Simulation summary

Si2CN4 (Aea2) by GGA-PBE (remark: doubtful: it includes the strain energy of another functional's geometry) => formation energy per atom -0.63 eV atom⁻¹
PbZrSr₂O₆ (#25) by MACE-MPA-0 (machine-learned potential) => formation energy per atom -2.57 eV atom⁻¹
MoWTaN₃ (#38) by GGA-PBEsol => formation energy per atom -0.74 eV atom⁻¹
Co₈IrTa₂Al (#8) by PET-OMat-S (machine-learned potential) => formation energy per atom -0.25 eV atom⁻¹
Mn₃RbF₁₂ (#87) by PBE+U => formation energy per atom -2.26 eV atom⁻¹
ScCr5Sn2C2 (I4/mmm) by PET-OMat-S (machine-learned potential) => formation energy per atom -0.02 eV atom⁻¹
CoZn₃YO₆ (#160) by PBE+U => formation energy per atom -2.14 eV atom⁻¹
Ga₂Cu₂S₃Se (#5), C2 order with 42% unlike pairs by GGA-PBE (remark: doubtful: it includes the strain energy of another functional's geometry) => formation energy per atom -0.54 eV atom⁻¹